First-principles data

CaPtGa [Pnma] (r2SCAN structure, axes b < a < c) was studied in r2SCAN, where its product ρλ of resistivity and mean free path (constant mean free path, along a) equals 14.5 ×10⁻¹⁶ Ω m², its product ρλ of resistivity and mean free path (constant mean free path, along b) equals 10.5 ×10⁻¹⁶ Ω m², its product ρλ of resistivity and mean free path (constant mean free path, along c) equals 23.1 ×10⁻¹⁶ Ω m² and its product ρλ of resistivity and mean free path (constant mean free path, from the conductivity's mean over directions) equals 14.4 ×10⁻¹⁶ Ω m².